the reaction CH2C(OH)CHCO* → CH2C(O)CHCO* + H* on Ru(0001); r2SCAN+rVV10//rev-vdW-DF2 (remark: the same calculation in rev-vdW-DF2 missed its lab check); activation energy (E_a) relative to the adsorbed reactant state: 0.51 eV; transition-state energy referenced to the vapour-phase reactant: -3.49 eV
SiH3N(CH3)2 dissociation into N(CH3)2 and SiH3 on the Si-terminated (011) surface of PtSi (lattice axes b < a < c); RPBE//rev-vdW-DF2; activation energy (E_a) relative to the adsorbed reactant state: 0.53 eV; transition-state energy referenced to the vapour-phase reactant: 0.22 eV
the reaction Nb(CH3)2Cl* → Nb(CH3)2* + Cl* on Si-terminated NbSi2(10-12); rev-vdW-DF2 (remark: this method missed its lab check; the surface itself rearranges); activation energy (E_a) relative to the adsorbed reactant state: 0.67 eV
reaction cyclo[CCHCCHCH]* → CHCCHCHC* on N-terminated ε-TaN(10-11); rev-vdW-DF2 (remark: this method missed its lab check); activation energy (E_a) relative to the adsorbed reactant state: 1.17 eV
surface reaction N(CH3)2(ads) → CH3NCH2(ads) + H(ads) on C49-TiSi2(021) with Si termination (lattice parameters a < c < b); r2SCAN+rVV10//rev-vdW-DF2 (remark: the same calculation in rev-vdW-DF2 missed its lab check); activation energy (E_a) relative to the adsorbed reactant state: 1.45 eV
CH3N(CH3)CH2CHN(CH2)CH3* → CH3N(CH3)CH2CHN(CH2)CH2* + H* on the Si-terminated NiSi2(111) surface; r2SCAN+rVV10//rev-vdW-DF2 (remark: the same calculation in rev-vdW-DF2 missed its lab check; the barrier may be too low, as DFT didn't follow the whole path); activation energy (E_a) relative to the adsorbed reactant state: 0.79 eV
decomposition of adsorbed MoCl to Mo and Cl adatoms on Mo(110) precovered with 23.2 × 10¹⁴ B atoms/cm², 1.12 nm² of surface per periodic cell; r2SCAN+rVV10//rev-vdW-DF2 (remark: the same calculation in rev-vdW-DF2 missed its lab check on clean surfaces' barriers); activation energy (E_a) relative to the adsorbed reactant state: 2.02 eV; E_a,rev (from separately adsorbed products): 0.51 eV; change in transition-state energy from the clean surface, with both energies relative to the gas: -0.48 eV
bond cleavage in adsorbed NH3 yielding NH2* + H* on the Mo/Si termination of tetragonal MoSi2(110); rev-vdW-DF2 (remark: this method missed its lab check); activation energy (E_a) relative to the adsorbed reactant state: 1.57 eV; transition-state energy referenced to the vapour-phase reactant: 0.36 eV
the reaction NH2* → NH* + H* on Ni/Si-terminated NiSi(111); optB88-vdW//rev-vdW-DF2 (remark: the same calculation in rev-vdW-DF2 missed its lab check); activation energy (E_a) relative to the adsorbed reactant state: 0.92 eV
the reaction Mo((CH3)3CNH)((CH3)3CN)(NH3)* → Mo((CH3)3CNH)((CH3)3CN)(NH2)* + H* on Mo/N-terminated β-Mo2N(001); optB88-vdW//rev-vdW-DF2 (remark: the same calculation in rev-vdW-DF2 missed its lab check; the program warned about an electronic state; the barrier may be too low, as DFT didn't follow the whole path); activation energy (E_a) relative to the adsorbed reactant state: 0.83 eV
reaction Hacac* → acac* + H* on Sc/Si-terminated ScSi(010) (axes c < a < b), Hacac: acetylacetone (enol), acac: acetylacetonate; RPBE//rev-vdW-DF2 (remark: the program warned about an electronic state); activation energy (E_a) relative to the adsorbed reactant state: 0.70 eV; transition-state energy referenced to the vapour-phase reactant: -0.61 eV
the reaction Rh(C2H4)2(Cp)* → Rh(cyclo[CCHCHCHCH])(C2H4)2* + H* on Rh(211) precovered with 15.7 H per nm², 1.78 nm² cell; rev-vdW-DF2 (remark: this method missed its lab check on clean surfaces' barriers); activation energy (E_a) relative to the adsorbed reactant state: 0.46 eV
reaction Ti(N(CH3)2)2Cl2* → Ti(N(CH3)2)Cl2* + N(CH3)2* on Al-terminated Al3Ti(110); RPBE//rev-vdW-DF2; activation energy (E_a) relative to the adsorbed reactant state: 0.53 eV; transition-state energy referenced to the vapour-phase reactant: 0.36 eV
H elimination from cyclo[CH2CH2CH2CH2CH2CH2CH2CH]* to give cyclo[CH2CH2CH2CH2CH2CH2CHCH]* + H* on the Si-terminated (011) face of IrSi (b < a < c); RPBE//rev-vdW-DF2; activation energy (E_a) relative to the adsorbed reactant state: 1.11 eV
reaction Co(iPr-amd)2* → Co(CH3CH(CH3)NC(CH2)NCH(CH3)CH3)(iPr-amd)* + H* on Si-terminated CoSi2(111) precovered with 5.4 Cl per nm², 1.49 nm² cell, iPr-amd: N,N'-diisopropylacetamidinate; rev-vdW-DF2 (remark: this method missed its lab check on clean surfaces' barriers; includes a transfer of charge that depends on the cell, and is probably overstated); activation energy (E_a) relative to the adsorbed reactant state: 1.42 eV
reaction SiH2CH3* → CH3* + SiH2* on Si-terminated MnP-type RhSi(011) (axes b < a < c); optB88-vdW//rev-vdW-DF2 (remark: the same calculation in rev-vdW-DF2 missed its lab check); activation energy (E_a) relative to the adsorbed reactant state: 0.82 eV
the reaction CHNH2* → CNH2* + H* on Si-terminated Mo3Si(110); optB88-vdW//rev-vdW-DF2 (remark: the same calculation in rev-vdW-DF2 missed its lab check); activation energy (E_a) relative to the adsorbed reactant state: 1.06 eV
dissociation of adsorbed CCHCHCHCC into adsorbed CHCHCHC and C2 on the Al-terminated RuAl(100) surface; optB88-vdW//rev-vdW-DF2 (remark: the same calculation in rev-vdW-DF2 missed its lab check); activation energy (E_a) relative to the adsorbed reactant state: 0.76 eV
the reaction N(CH3)2* → CH3NCH2* + H* on Hf/N-terminated HfN(100); rev-vdW-DF2 (remark: this method missed its lab check; the program warned about an electronic state; the barrier may be too low, as DFT didn't follow the whole path); activation energy (E_a) relative to the adsorbed reactant state: 0.80 eV
bond scission of adsorbed BHF that gives BF* and H* on tungsten (110); RPBE//rev-vdW-DF2; activation energy (E_a) relative to the adsorbed reactant state: 0.12 eV
the reaction CH2CCHC* → CHCCHC* + H* on Co(0001); RPBE//rev-vdW-DF2; activation energy (E_a) relative to the adsorbed reactant state: 0.55 eV
the reaction HBr* → Br* + H* on Al-terminated Al3Ta(110); r2SCAN+rVV10//rev-vdW-DF2 (remark: the same calculation in rev-vdW-DF2 missed its lab check); activation energy (E_a) relative to the adsorbed reactant state: 0.09 eV; transition-state energy referenced to the vapour-phase reactant: -0.21 eV
transfer of one H atom from adsorbed cyclo[CH(SiH2)CHCHCHCH] to the surface, giving cyclo[CH(SiH)CHCHCHCH]*, on the silicon-terminated (10-12) facet of TaSi2; r2SCAN+rVV10//rev-vdW-DF2 (remark: the same calculation in rev-vdW-DF2 missed its lab check); activation energy (E_a) relative to the adsorbed reactant state: 0.79 eV
AlCl* → Al* + Cl* on Ni(111); r2SCAN+rVV10//rev-vdW-DF2 (remark: the same calculation in rev-vdW-DF2 missed its lab check); activation energy (E_a) relative to the adsorbed reactant state: 0.86 eV; transition-state energy referenced to the vapour-phase reactant: -2.44 eV